First-principles data

With DFT (PBEsol), we obtain for the band of the bend of OH bonded to Si (mixed with the Si-O stretch of OH bonded to Si; motion of the slab's own bonds; the lower in wavenumber of 2 such; one mode per cell) at the reacting site before the step O-SiMe3* + WF6 → O-WF5* + SiMe3F (earlier: SiMe3(NMe2) binds at O-H and loses NMe2 as HNMe2) on α-cristobalite SiO2(101) with 4.9 single silanols per nm² (1.6 nm² cell) (remark: not checked against measurements; rough, from few k-points) a total in-plane IR intensity per cell (both components added) of 170 km/mol.

With DFT (PBEsol), we obtain for the band of the Hf-Cl stretch of Cl bonded to Hf (one mode per cell) at the reacting site before the step O-H* + (O)2HfCl2* → (O)3HfCl* + HCl (earlier: HfCl4 binds at O-H and loses Cl as HCl, then the grafted group loses Cl as HCl to another O-H) on hydroxylated α-Al2O3(0001) (15.3 bridging OH/nm²) (1.4 nm² cell) (remark: not checked against measurements; less sure, as it couples to atoms that were held; rough, from few k-points) a total in-plane IR intensity per cell (both components added) of 18 km/mol.

With DFT (PBEsol), we obtain for the band of the Hf-O stretch of OH bonded to three Hf (one mode per cell) at the reacting site after the step O-H* + HfCl4 → O-HfCl3* + HCl on hydroxyl-covered monoclinic HfO2(001) with 7.6 bridged OH groups per nm² (1.1 nm² cell) (remark: not checked against measurements; the product may have lower forms; less sure, as it couples to atoms that were held; rough, from few k-points) a total in-plane IR intensity per cell (both components added) of 98 km/mol.

Calculations on the band of the bend of OH bonded to two La (the highest in wavenumber of 3 such; one mode per cell) at the reacting site before the step O-H* + HfCl4 → O-HfCl3* + HCl on hydroxylated hexagonal La2O3(0001), with 10.0 OH per nm² (1.2 nm² cell) with rev-vdW-DF2 (remark: not checked against measurements; one of several forms of this termination) yield an out-of-plane IR intensity per cell of 1.4 km/mol.